Computed values

| formula | symmetry | system | theory | MLIP adsorption energy of COOH at the MLIP-relaxed geometry, without DFT relaxation [eV] | MLIP adsorption energy of HCOO at the MLIP-relaxed geometry, without DFT relaxation [eV] | COOH adsorption energy minus HCOO adsorption energy from a machine learning potential on its own optimised structure without DFT reoptimisation [eV] |
|---|---|---|---|---|---|---|
| Sc₂Fe₃Si(0001) slab | P6₃/mmc | slab: large | learned potential, on a structure that it relaxed and DFT didn't | -2.73 | -3.33 | 0.594 |
| Fe4CoAl5 | P4/mmm | (105) surface, slab: large | learned potential, on a structure that it relaxed and DFT didn't | -0.97 | -1.62 | 0.65 |